crystal; system; theory; remark; result
hydrolytic Ge–N bond cleavage with H3O⁺ in acidic aqueous solution (oxidised germanium nitride surface modelled as a GeF3-NHGe(OH)3 cluster); plus 3 explicit H2O, etchant conc. 1 M, proceeding associatively; ωB97M-V/SMD//B3LYP-D4; "this method missed its lab check; probably too high, as the hydronium must stay beside the bond"; "gas-phase electronic energy component of the Gibbs free energy of activation at 25 °C 77.8 kJ mol⁻¹; continuum solvation component of the Gibbs free energy barrier at 25 °C -19.8 kJ mol⁻¹; ΔZPE term of the free-energy barrier ΔG‡ at 25 °C -3.6 kJ mol⁻¹; thermal enthalpy part of the Gibbs energy barrier at 25 °C -1.2 kJ mol⁻¹; contribution of the entropy of activation to ΔG‡ at 25 °C (−TΔS‡) 1.7 kJ mol⁻¹"
amorphous Ga-Zn oxide (Ga:Zn = 2:1); "O atom (bonded to 2 Ga and 1 Zn; 3.38 Å from the defect) at interstitial H (charge -1; as a hydroxyl; nearest metals Zn at 2.3 Å, Ga at 2.4 Å, Ga at 2.5 Å, Ga at 2.7 Å and Ga at 2.8 Å)"; HSE06 on r²SCAN geometries; "such values missed their lab check; a learned potential made the glass; metals trap two of the electrons; includes a lasting rearrangement of the glass"; ¹⁷O quadrupolar coupling constant C_Q 5.29 MHz
ZrSiO4 in the amorphous state; reaction Zr-O + NH3 → Zr-NH2 + H-O of one molecule with one Zr-O bond, one site selected for a low-lying transition state and product, d(Zr–O) = 1.93 Å, ∠Zr–O–Zr = 116°, attacked Zr with 7 O neighbors, leaving O with 2 Zr; PBE0-D3(BJ) on r²SCAN+rVV10 geometries; "not checked against measurements; a learned potential made the glass; other bonds change too; the search is unsure in glasses with a metal"; pre-reaction complex (PRC) formation energy from the free gas molecule and the empty glass host -0.87 eV
Sc migration along the Σ5 (310)[001] symmetric tilt grain boundary in fcc Rh; -; RPBE; the same calculation in r2SCAN missed its lab check; "energy of substitutional Sc relative to the lowest-energy Sc configuration there 0.00 eV; relative energy of the substitutional Sc–vacancy pair on Rh sites, referenced to the most stable Sc state there 1.10 eV; energy difference between the Sc interstitial or interstitialcy and the most stable state of Sc there 0.84 eV"
cleavage of CH2C* into CHC* and H* on the Al/Cu-terminated (101) surface of θ-phase CuAl2; -; harmonic transition-state theory on RPBE//rev-vdW-DF2; the surface itself rearranges; "log10(kf/s⁻¹) at 200 °C 0.3; log10(kf/s⁻¹) at 300 °C 2.5; log10(kf/s⁻¹) at 400 °C 4.1"
clean GaN(10-10); ordered monolayer of the carboxylic acid C12H24O2 (R-COOH → RCOO* + H*, R = undecyl, H* on a surface anion), molecular coverage 2.43 nm⁻², 2 per periodic cell; rev-vdW-DF2; not checked against measurements; "grafting energy per molecule from the vapour onto the ungrafted surface (favourable when negative) -4.15 eV; monolayer formation energy per unit area from the uncoated surface and the gas (negative if favourable) -10.1 eV/nm²"
ZrF4 (amorphous); reaction Zr* + F* + SiBr4(g) → ZrBr* + SiFBr3(g) at a top Zr atom (originally bonded to 6 F), 1.39 nm^2 surface supercell; rev-vdW-DF2//r²SCAN+rVV10; "not checked against measurements; one site of one small amorphous model"; ΔE of ligand uptake -0.21 eV
aqueous [La(C6H5O7)(OH)(H2O)5]⁻; "square antiprismatic, singlet, ligand bound by 2 carboxyl O, protonated at alcohol O; ligand, in any protonation state: citrate"; B3LYP-D4/C-PCM with no outer waters; -; maximum harmonic frequency ω_max 3836 cm⁻¹
gas-phase dissociative electron attachment e⁻ + GaMe2(iPr-amd) → GaMe(iPr-amd)⁻ + CH3; iPr-amd: N,N'-diisopropylacetamidinato; B2GP-PLYP-D3(BJ)//ωB97X-D3(BJ); not checked against measurements; thermochemical threshold at 0 K 2.49 eV
Al2SiO5 in the amorphous state; reaction Al-O + H2 → Al-H + H-O of one molecule with one Al-O bond, attack on Al bonded to 4 O, cleaving one typical 1.76 Å bond to O that links 3 Al, at 114° and 128° to that bond; r²SCAN on r²SCAN+rVV10 geometries; "the same calculation in r2SCAN+rVV10 missed its lab check on reaction energies; a learned potential made the glass; the search is unsure in glasses with a metal; the attacked bond doesn't fully break"; ΔE_rxn (vs. free molecule + empty glass, negative = favourable) 2.19 eV
monoclinic HfO2(-111), starting from the bare surface, with 2 F put in place of O at 0.8 per nm²; recoil ejection of F from the surface, 1.31 nm² slab at 0 K, outermost F with 3 bonds to substrate Hf, launched at 7.889 eV along the outward normal, single run; r²SCAN molecular dynamics; -; "ΔE_pot at 6.15 fs 1.02 eV; ΔE_pot at 12.93 fs 2.44 eV; ΔE_pot at 19.24 fs 3.38 eV; ΔE_pot at 27.68 fs 4.22 eV; ΔE_pot at 37.01 fs 4.78 eV; ΔE_pot at 45.41 fs 5.04 eV"
tungsten(IV) sulfide; W recoil, 2H polytype, 6-fold S-coordinated, 150-atom supercell at 0 K, r2SCAN+rVV10 lattice constants, recoil along [-1 0.5 0.5 0.29], 24° from the nearest bond direction, impact parameter 1.0 Å to the S atom 2.2 Å ahead, single trajectory at a 20.6 eV recoil; HSE06 on r²SCAN geometries; not checked against measurements; maximum potential energy along the trajectory relative to the perfect crystal 18.20 eV